Computed values

formula	symmetry	theory	remark	average volume per atom [Å³ per atom]
CuPtTiZn	No. 119	GGA-PBEsol	-	13.9
GaPtV	No. 194	r2SCAN+rVV10	not the ground state; doubtful	14.2
ordered In₀.₂Ga₀.₈Bi	No. 119	r2SCAN meta-GGA	-	33.3
BiBrCaMg	No. 166	HSE06+D3	-	31.0